Calculated properties

Pd₅Al in Pmmn
functional: revTPSS
remark: doubtful: it includes the strain energy of another functional's geometry
formation energy: -0.44 eV/atom

RhTeCl in C2/m
functional: HSE06+D3
remark: doubtful
electron effective mass: 0.45 m_e

Sr₂CoZnO₂S₂ in P3m1
functional: B3PW91
magnetic moment: 0.38 μB/atom

SrFeCr2O8 in P-3m1
functional: GGA-PBEsol
volume: 14.0 Å³/atom

TiMoAlC in P3̄m1
functional: LDA
formation energy: -0.54 eV/atom

WAl₂ in I4/mmm
functional: HSE06
remark: doubtful: it includes the strain energy of another functional's geometry
formation energy: 0.07 eV/atom

SrTaNiAs2 in I-4m2
functional: HSE06
computed band gap: 0.00 eV

MoMnCl₅ in C2/c
functional: GGA-PBEsol
remark: doubtful
hole mass (harmonic mean over directions): 1.713 m_e

Mo3IrN in Pm-3m
functional: vdW-DF-C09
remark: doubtful: it includes the strain energy of another functional's geometry
formation energy: -0.39 eV/atom

TiVS₃Se in Pm
functional: r²SCAN
magnetic moment: 0.18 μB/atom

HfV3S5Te3 in P3m1
functional: LDA
density of states within about 0.4 eV of the Fermi level: 0.702 states/eV per atom
spin polarisation near the Fermi level: -13.53 %
largest spin moment on one atom: 0.740 μB

Zn₃Hg₂S₄Te in Imm2
functional: r²SCAN
lattice constant a: 4.029 Å
lattice constant b: 4.068 Å
lattice constant c: 28.86 Å
density: 5.991 g/cm³
mean distance to the nearest neighbour: 2.430 Å
shortest distance from Te to its first shell of neighbours: 2.595 Å

TaMoW₂ in Fm3̄m
functional: vdW-DF2
volume: 17.5 Å³/atom

BaCu3O4 in Cmmm
functional: PBEsol+DMFT
largest lasting moment of a d shell in the paramagnet: 0.460 μB
largest instantaneous moment of a d shell: 0.910 μB
mass enhancement of the quasiparticles: 3.147

GaAlAs₂ in R3m
functional: revTPSS
hole mass (harmonic mean over directions): 0.171 m_e

InGa4Al2N7 in R3m
functional: HSE06
computed smallest direct gap: 2.147 eV

Ba₃Mg₃In₂Ga in P6̄2m, +1% (112̄0) biaxial strain
functional: HSE06
computed band gap: 0.00 eV

C2H9N11O8 in C2/c, at 1 GPa
functional: rVV10
remark: doubtful: two programs disagree under rVV10
electron effective mass: 5.28 m_e

zinc molybdate in I4₁/a
functional: vdW-DF-cx
elastic constant C44: 15.55 GPa

HfTiSSe₂Te in Pm
functional: r²SCAN+D3(BJ)
formation energy: -1.37 eV/atom

Y₄Co₂Sn₅ in C2/m
functional: GGA-PBEsol
formation energy: -0.67 eV/atom

C2HgN2Se2 in P21/c
functional: HSE06+D3(BJ)
volume: 21.0 Å³/atom

LaLu₂TaO₇ in Cmcm, +0.75% (001) biaxial strain
functional: HSE06
computed smallest direct gap: 5.312 eV
median energy of the optical transitions: 10.48 eV

Pt₂PdMn₃ in P3m1, alternating spin-up and spin-down (112̄0) planes
functional: HSE06
computed band gap: 0.00 eV